First-principles data

Compound  Symmetry  Case  Theory  Shortest interatomic distance to Hg at the core in charge state 0 [Å]  Löwdin atomic charge of Hg at the dislocation core (defect charge state 0) [e]  Distance of the lowest-energy site from the dislocation core centre, charge state 0 [Å]  Excess Voronoi volume of its most stable site in the clean dislocation core, for charge state 0 [%]
zinc oxide  No. 186  Hg on Zn's site at the threading screw (c-type) dislocation, Burgers vector b = [0001], ξ ∥ [0001], most stable core structure found, defect spacing of 10.4 Å along the dislocation line  r2SCAN meta-GGA  2.32  1.25  1.8  7.7